First-principles data

amorphous Al2O3 with 7.2 OH per 100 Å² of surface, reaction O-H* + AlMe3 → O-AlMe2* + CH4 (AlMe3 = trimethylaluminium) at a full inhibitor layer of aniline (bound by aniline + OH* → C6H6N* + H2O; 4.5 per nm²), lateral cell area: 1.11 nm² by ωB97M-V//r2SCAN+rVV10 (remark: not checked against measurements; one patch of a glass that a learned potential made; the slab has a lower form) → ETS relative to the separated reactants 0.40 eV, Ea from the adsorbed state 0.92 eV, ΔETS, inhibited minus uninhibited surface, each at its best site 1.73 eV, reaction energy with the products still adsorbed, referenced to the separated reactants -1.05 eV, reaction energy from the separated reactants to the separated products -2.51 eV
amorphous Si3N4 surface with 4.3 NH2 nm⁻² and 4.3 NH nm⁻², reaction N-H* + Ru(EtCp)2 → N-Ru(EtCp)* + EtCpH (Ru(EtCp)2 = bis(ethylcyclopentadienyl)ruthenium) at a full inhibitor layer of benzoic acid (bound by PhCOOH + NH2* → C7H5O2* + NH3; 4.3 per nm²), less one molecule per cell,, lateral cell area: 1.16 nm² by r2SCAN+rVV10 (remark: not checked against measurements; from a constrained structure, not a true saddle; its edge-sharing tetrahedra may be unusually reactive; one patch of a glass that a learned potential made; the slab has a lower form) → ETS relative to the separated reactants 4.66 eV, Ea from the adsorbed state 5.50 eV, ΔETS, inhibited minus uninhibited surface, each at its best site 3.05 eV
amorphous SiO2 with 4.1 OH per 100 Å² of surface, reaction O-H* + Mo(NtBu)2(NMe2)2 → O-Mo(NtBu)2(NMe2)* + HNMe2 (Mo(NtBu)2(NMe2)2 = bis(tert-butylimido)bis(dimethylamido)molybdenum) at a full inhibitor layer of bis(dimethylamino)dimethylsilane (bound by SiMe2(NMe2)2 + H* → SiC4H12N* + C2H7N; 2.1 per nm²), lateral cell area: 1.45 nm² by rev-vdW-DF2//r2SCAN+rVV10 (remark: not checked against measurements; from a constrained structure, not a true saddle; one patch of a glass that a learned potential made; the slab has a lower form) → ETS relative to the separated reactants 0.33 eV, Ea from the adsorbed state 1.06 eV
bare Ru(0001) slab, reaction SiH3(NiPr2) → SiH2(NiPr2)* + H* (SiH3(NiPr2) = (diisopropylamino)silane) at a full inhibitor layer of aniline (bound by aniline → C6H6N* + ½ H2; 1.9 per nm²), lateral cell area: 1.57 nm² by r2SCAN+rVV10 (remark: not checked against measurements) → ETS relative to the separated reactants -3.37 eV, reaction energy with the products still adsorbed, referenced to the separated reactants -3.51 eV
bare W(110) slab, reaction HfCp(NMe2)3 → Hf(C5H5)(NMe2)2* + NMe2* (HfCp(NMe2)3 = (cyclopentadienyl)tris(dimethylamido)hafnium) at a full inhibitor layer of ethanethiol (bound by EtSH → C2H5S* + ½ H2; 6.1 per nm²), lateral cell area: 1.48 nm² by optB88-vdW//r2SCAN+rVV10 (remark: not checked against measurements; from a constrained structure, not a true saddle) → ETS relative to the separated reactants 5.16 eV, Ea from the adsorbed state 5.74 eV, ΔETS, inhibited minus uninhibited surface, each at its best site 7.40 eV
bare TiN(100), reaction Mo(NMe2)4 → C8H23MoN4* + H* (by C-H scission, on the surface's metal atoms; Mo(NMe2)4 = tetrakis(dimethylamido)molybdenum) at a full inhibitor layer of aniline (bound by aniline → C6H6N* + ½ H2; 4.5 per nm²), less one molecule per cell,, 1.78 nm² cell by rev-vdW-DF2//r2SCAN+rVV10 (remark: not checked against measurements; from a constrained structure, not a true saddle) → ETS relative to the separated reactants 1.15 eV, Ea from the adsorbed state 1.83 eV, ΔETS, inhibited minus uninhibited surface, each at its best site 3.59 eV
glassy Si2N2O, reaction Si-N + H2 → Si-H + H-N of one molecule with one Si-N bond, minimum over the sampled bonds of this type by r2SCAN on r2SCAN+rVV10 geometries (remark: barely checked against measurements; a learned potential made the glass; probably about 0.2 eV too low, to judge by coupled cluster on molecules) → energy of the transition state with respect to the separated reactants (free molecule and glass) 1.18 eV
bare Mo(110) slab, reaction MoOCl4 → MoCl4* + O* at a full inhibitor layer of aniline (bound by aniline → C6H6N* + ½ H2; 2.6 per nm²), lateral cell area: 1.54 nm² by optB88-vdW//r2SCAN+rVV10 (remark: not checked against measurements; from a constrained structure, not a true saddle) → ETS relative to the separated reactants -0.78 eV, ΔETS, inhibited minus uninhibited surface, each at its best site 4.81 eV
amorphous HfO2 with 6.7 OH per nm², reaction O-H* + HfCp2Cl2 → O-Hf(C5H5)Cl2* + CpH (HfCp2Cl2 = dichlorobis(cyclopentadienyl)hafnium) at a full inhibitor layer of butanethiol (bound by BuSH + OH* → C4H9S* + H2O; 3.3 per nm²), 1.19 nm² cell by rev-vdW-DF2//r2SCAN+rVV10 (remark: not checked against measurements; a surface atom is drawn up, over an unknown barrier; from a constrained structure, not a true saddle; one patch of a glass that a learned potential made) → ETS relative to the separated reactants 1.49 eV, Ea from the adsorbed state 2.23 eV, ΔETS, inhibited minus uninhibited surface, each at its best site 1.91 eV
Si44N62H26 supercell representing amorphous SiN:H with 20 at% H, reaction Si-H + H2 → Si-H + H2 of one molecule with one Si-H bond, cleavage of one typical 1.47 Å bond between the attacked Si (bonded to 1 H, 3 N) and H (bonded to 1 Si) by PBE0-D3(BJ) on r2SCAN+rVV10 geometries (remark: barely checked against measurements; the glass is a bond-switching model; other bonds change too; probably about 0.2 eV too low, to judge by coupled cluster on molecules) → energy of the transition state with respect to the separated reactants (free molecule and glass) 2.55 eV, ΔE‡ relative to the molecule's lowest minimum beside the bond 2.63 eV
SiOₓ glass (x = 1.75, simulated as Si40O70), reaction Si-Si + H2O → Si-OH + H-Si of one molecule with one Si-Si bond, at one 2.29 Å bond picked for a low transition state and as typical, with the attacked Si bonded to 3 O and 1 Si, and the leaving Si to 3 O and 1 Si at angles of 100°, 109° and 120° to the bond by r2SCAN on r2SCAN+rVV10 geometries (remark: barely checked against measurements; the glass is a bond-switching model; other bonds change too; probably about 0.2 eV too low, to judge by coupled cluster on molecules) → energy of the transition state with respect to the separated reactants (free molecule and glass) 1.87 eV, ΔE‡ relative to the molecule's lowest minimum beside the bond 1.46 eV
bare Cu(111) slab, reaction Ru(EtCp)2 → C14H17Ru* + H* (by C-H scission; Ru(EtCp)2 = bis(ethylcyclopentadienyl)ruthenium) at a full inhibitor layer of hexafluoroacetylacetone (enol) (bound by Hhfac → C5HO2F6* + ½ H2; 2.7 per nm²), lateral cell area: 1.48 nm² by optB88-vdW//r2SCAN+rVV10 (remark: not checked against measurements; the inhibitors move aside, over an unknown barrier) → ETS relative to the separated reactants 0.89 eV, Ea from the adsorbed state 1.68 eV, ΔETS, inhibited minus uninhibited surface, each at its best site 0.72 eV, reaction energy with the products still adsorbed, referenced to the separated reactants 0.38 eV
amorphous organosilicate dielectric (SiCOH) averaging 0.67 methyl groups per silicon atom (simulated as Si27C18O45H54), reaction Si-O + H2 → Si-H + H-O of one molecule with one Si-O bond, single typical site: bond length 1.64 Å, Si under attack with 3 O and 1 C neighbors, departing O with 2 Si neighbors and a bond angle of 134° by r2SCAN on r2SCAN+rVV10 geometries (remark: barely checked against measurements; the glass is a bond-switching model; probably about 0.2 eV too low, to judge by coupled cluster on molecules) → energy of the transition state with respect to the separated reactants (free molecule and glass) 2.82 eV, ΔE‡ relative to the molecule's lowest minimum beside the bond 2.83 eV